CaAu2F8 (space group C2/m) / HSE06 / calculated smallest direct gap 4.153 eV
K2CoO2F (space group P-3m1) / PBEsol (remark: doubtful) / hole mass (harmonic mean over directions) 8.463 m_e
Ag2CdGeCl6 (space group R3), using the Ag2PbGeCl6 cell parameters / r2SCAN / lowest optical phonon at the zone centre (negative if imaginary) 18.59 cm⁻¹ / mean electronic relative permittivity 3.711 / long-wavelength refractive index (mean over directions) 1.926
alpha-zirconium (space group P63/mmc) / r2SCAN / density of states within about 0.4 eV of the Fermi level 1.024 states/eV per atom / Drude plasma energy (mean over directions) 4.056 eV / Drude plasma energy (in the basal plane) 3.935 eV / Drude plasma energy (along c) 4.288 eV / resistivity times mean free path, ρλ (mean over directions) 14.69 10⁻¹⁶ Ω m² / resistivity times mean free path, ρλ (in the basal plane) 16.64 10⁻¹⁶ Ω m²
V3WAl2C2 (space group P3m1) / AM05+SOC (remark: doubtful: it includes the strain energy of another functional's geometry) / formation energy -0.44 eV/atom
InGa2P2As (space group Imm2) / PBEsol / calculated band gap 0.67 eV
Fr2TlInCl6 (space group Fm-3m) / PBEsol / calculated smallest direct gap 2.950 eV
Y2Fe4Si3Ge (space group Amm2), +2.4% biaxial strain in the (001) plane / MS1 / density of states within about 0.2 eV of the Fermi level 0.666 states/eV per atom